We ran AM05 on Se1 Te2 Zn3 (space group C222) (ε_biax = +1.5% in the (001) plane, all other strains zero) (remark: doubtful: the gap is so narrow that the bands may be crossed or inverted) and found that its theoretical band gap is 0.1 eV.
When MnFeF6 (space group R-3) is calculated with r²SCAN (remark: not the ground state), the density of states within about 0.2 eV of the Fermi level is 0.243 states/eV per atom, the spin polarisation near the Fermi level is 96.84 % and the largest spin moment on one atom is 4.112 μB.
When Au4CuZnGa2 (space group P4/mmm) is calculated with r²SCAN, the theoretical band gap is 0.0 eV.
When Al2 Co1 Cu3 Hf2 (space group P3m1) is calculated with MACE-MPA-0 (machine-learned potential), the lowest optical phonon at the zone centre (negative if imaginary) is 84.68 cm⁻¹.